DFT results

We ran GGA-PBEsol on zinc-blende GaP [F-43m] and found that its Ga–P interatomic distance (4 closest P neighbours) is 2.37 Å and its Ga–P bond-stretching force constant (4 nearest P neighbours) is 6.5 eV/Å².
When a Ga atom occupying an Al lattice site (Ga_Al) in zinc-blende aluminum phosphide [F-43m] (charge-neutral) is calculated with GGA-PBEsol, the Ga–P interatomic distance (4 closest P neighbours) is 2.36 Å and the Ga–P bond-stretching force constant (4 nearest P neighbours) is 5.8 eV/Å².
When a Ga atom occupying a B lattice site (Ga_B) in cubic boron phosphide (charge-neutral) is calculated with HSE, the Ga–P interatomic distance (4 closest P neighbours) is 2.19 Å and the Ga–P bond-stretching force constant (4 nearest P neighbours) is 14.0 eV/Å².